Computed values

CaNiAl (space group Pbcm) by SevenNet-l3i5 (machine-learned potential) -> polycrystalline shear modulus in the Voigt-Reuss-Hill approximation 30.33 GPa, Hill Young's modulus E$_{H}$ 78.98 GPa, ν$_{H}$ 0.302, longitudinal sound velocity v$_{l}$ (polycrystalline) 5.440 km/s, transverse elastic wave velocity in the polycrystal 2.897 km/s, Θ$_{D}$ (elastic) 359.5 K
NiPdPtFe (space group I$\bar{4}$m2) by EAM (force field) -> polycrystalline shear modulus in the Voigt-Reuss-Hill approximation 50.11 GPa, Hill Young's modulus E$_{H}$ 138.5 GPa, C$_{11}$ 258.7 GPa, C$_{12}$ 164.5 GPa, C$_{13}$ 184.9 GPa, C$_{33}$ 196.6 GPa
barium trisulfide (space group Aea2) by GGA-PBEsol -> polycrystalline shear modulus in the Voigt-Reuss-Hill approximation 6.00 GPa, Hill Young's modulus E$_{H}$ 16.87 GPa, ν$_{H}$ 0.406, longitudinal sound velocity v$_{l}$ (polycrystalline) 3.249 km/s, transverse elastic wave velocity in the polycrystal 1.293 km/s, Θ$_{D}$ (elastic) 145.4 K
InKF$_{3}$ (space group R$\bar{3}$) by r²SCAN -> polycrystalline shear modulus in the Voigt-Reuss-Hill approximation 8.32 GPa, Hill Young's modulus E$_{H}$ 23.13 GPa, C$_{11}$ 63.44 GPa, C$_{12}$ 40.90 GPa, C$_{13}$ 22.24 GPa, C$_{33}$ 37.79 GPa
Zn$_{2}$Ni$_{3}$Ti (space group P4/mmm) by MACE-MPA-0 (machine-learned potential) -> polycrystalline shear modulus in the Voigt-Reuss-Hill approximation 41.40 GPa, Hill Young's modulus E$_{H}$ 113.2 GPa, C$_{11}$ 184.2 GPa, C$_{12}$ 102.9 GPa, C$_{13}$ 137.9 GPa, C$_{33}$ 155.8 GPa
Cd$_{2}$MgS$_{2}$Se (space group Cm) by SevenNet-0 (machine-learned potential) -> polycrystalline shear modulus in the Voigt-Reuss-Hill approximation 13.87 GPa, Hill Young's modulus E$_{H}$ 38.00 GPa, ν$_{H}$ 0.370, longitudinal sound velocity v$_{l}$ (polycrystalline) 4.036 km/s, transverse elastic wave velocity in the polycrystal 1.835 km/s, Θ$_{D}$ (elastic) 207.0 K
Bi6SbAs3Se4 (space group P1) by PET-MAD-S 1.6 (machine-learned potential) -> polycrystalline shear modulus in the Voigt-Reuss-Hill approximation 14.73 GPa, Hill Young's modulus E$_{H}$ 38.50 GPa, highest Gamma-point phonon wavenumber of the calculated cell 209.1 cm^-1, mixing enthalpy with respect to C2/m Bi$_{3}$Sb$_{2}$Se$_{2}$ and C2/m Bi$_{3}$As$_{2}$Se$_{2}$ 5.003 meV atom⁻¹, ν$_{H}$ 0.307, longitudinal sound velocity v$_{l}$ (polycrystalline) 2.651 km/s
Ta$_{5}$Ti$_{2}$ (space group I4/mmm) by EAM (force field) -> polycrystalline shear modulus in the Voigt-Reuss-Hill approximation 58.16 GPa, Hill Young's modulus E$_{H}$ 155.4 GPa, C$_{11}$ 210.5 GPa, C$_{12}$ 137.0 GPa, C$_{13}$ 133.6 GPa, C$_{33}$ 194.2 GPa
nickel aluminum oxide spinel by PET-OMat-S (machine-learned potential) -> polycrystalline shear modulus in the Voigt-Reuss-Hill approximation 76.10 GPa, Hill Young's modulus E$_{H}$ 200.9 GPa, C$_{11}$ 246.1 GPa, C$_{12}$ 155.9 GPa, C$_{44}$ 108.1 GPa, ν$_{H}$ 0.320
W2Mo13 (space group P-1) by MACE-MPA-0 (machine-learned potential) -> polycrystalline shear modulus in the Voigt-Reuss-Hill approximation 116.4 GPa, Hill Young's modulus E$_{H}$ 311.1 GPa, ν$_{H}$ 0.337, longitudinal sound velocity v$_{l}$ (polycrystalline) 6.444 km/s, transverse elastic wave velocity in the polycrystal 3.198 km/s, Θ$_{D}$ (elastic) 426.6 K
PbSbO$_{2}$I (space group Cmcm) by r²SCAN -> polycrystalline shear modulus in the Voigt-Reuss-Hill approximation 24.10 GPa, Hill Young's modulus E$_{H}$ 61.70 GPa, ν$_{H}$ 0.280, longitudinal sound velocity v$_{l}$ (polycrystalline) 3.288 km/s, transverse elastic wave velocity in the polycrystal 1.818 km/s, Θ$_{D}$ (elastic) 214.5 K
CoFe$_{3}$Ta$_{2}$ (space group P6$_{3}$/mmc) by MACE-MPA-0 (machine-learned potential) -> polycrystalline shear modulus in the Voigt-Reuss-Hill approximation 61.84 GPa, Hill Young's modulus E$_{H}$ 167.1 GPa, C$_{11}$ 280.3 GPa, C$_{12}$ 141.9 GPa, C$_{13}$ 133.6 GPa, C$_{33}$ 305.7 GPa
Zr3VMo2Ge4 (space group Amm2) by PET-OMat-S (machine-learned potential) -> polycrystalline shear modulus in the Voigt-Reuss-Hill approximation 85.61 GPa, Hill Young's modulus E$_{H}$ 216.1 GPa, highest Gamma-point phonon wavenumber of the calculated cell 295.5 cm^-1, mixing enthalpy with respect to P4/mbm V$_{2}$MoGe$_{2}$ and P4/mbm Zr$_{2}$MoGe$_{2}$ 25.50 meV atom⁻¹, ν$_{H}$ 0.262, longitudinal sound velocity v$_{l}$ (polycrystalline) 5.845 km/s
Zn$_{4}$CdSe$_{2}$Te$_{3}$ (space group Cm) by PET-OMAD-S (machine-learned potential) -> polycrystalline shear modulus in the Voigt-Reuss-Hill approximation 22.10 GPa, Hill Young's modulus E$_{H}$ 57.89 GPa, ν$_{H}$ 0.310, longitudinal sound velocity v$_{l}$ (polycrystalline) 3.763 km/s, transverse elastic wave velocity in the polycrystal 1.974 km/s, Θ$_{D}$ (elastic) 219.7 K
AgTiZr (space group I4mm) by PET-OMat-S (machine-learned potential) -> polycrystalline shear modulus in the Voigt-Reuss-Hill approximation 38.35 GPa, Hill Young's modulus E$_{H}$ 101.9 GPa, C$_{11}$ 160.4 GPa, C$_{12}$ 41.57 GPa, C$_{13}$ 90.47 GPa, C$_{33}$ 131.6 GPa
magnesium orthosilicate (space group P$\bar{3}$m1) by HSE -> polycrystalline shear modulus in the Voigt-Reuss-Hill approximation 70.40 GPa, Hill Young's modulus E$_{H}$ 177.4 GPa, C$_{11}$ 180.7 GPa, C$_{12}$ 83.63 GPa, C$_{13}$ 64.49 GPa, C$_{33}$ 359.0 GPa; vs lab value: Mg2SiO4 (forsterite, Pnma): Young's modulus 201.39 GPa; Mg2SiO4 (olivine, Pnma): shear modulus 81.08 GPa (single crystal, 298 K, Hill average from single-crystal elastic constants, ultrasonic pulse)